DFT-PBEsol run on clean Si(100)-p(2×2) with buckled dimers, band of the C-C stretch of CH3 bonded to C (mixed with the rock of CH3 bonded to C; the highest in wavenumber of 3 such; 3 modes per cell) at the reacting site after the step Hf(NEtMe)4 → Hf(NEtMe)3* + NEtMe*, simulation cell of 1.2 nm² (remark: the product may have lower forms) finished: intensity-weighted harmonic frequency ΣI_iω_i/ΣI_i = 1039 1/cm
DFT-PBEsol run on hydroxylated (-111) surface of monoclinic HfO2 with 2.3 terminal OH/nm² and 2.3 bridging OH/nm², band of the skeletal bend at C bonded to Mo and O (mixed with the skeletal bend at Mo bonded to five C and O; skeletal bend at O bonded to C and Hf; the highest in wavenumber of 4 such; 2 modes per cell) at the reacting site after the step Mo(CO)6 → Mo(CO)5* + CO, simulation cell of 1.3 nm² (remark: such values missed their lab check in r2SCAN+rVV10; the product may have lower forms) finished: intensity-weighted harmonic frequency ΣI_iω_i/ΣI_i = 535 1/cm
DFT-PBEsol run on α-cristobalite SiO2(101) with 4.9 single silanols per nm², band of the bend of OH bonded to Si (mixed with the Si-O stretch of OH bonded to Si; motion of the slab's own bonds; one mode per cell) at the reacting site before the step O-H* + InMe3 → O-InMe2* + CH4, 1.6 nm² cell (remark: such values missed their lab check in r2SCAN+rVV10) finished: harmonic frequency = 991 1/cm
rev-vdW-DF2 run on amorphous Si3N4 with surface NH2 (4.3 nm⁻²) and NH (4.3 nm⁻²), band of the bend of NH bonded to two Si (the lower in wavenumber of 2 such; one mode per cell) at the reacting site before the step N-H* + Hf(NMe2)4 → N-Hf(NMe2)3* + HNMe2, simulation cell of 1.2 nm² (remark: such values missed their lab check in r2SCAN+rVV10; one small patch, and a learned potential made the glass) finished: harmonic frequency = 1050 1/cm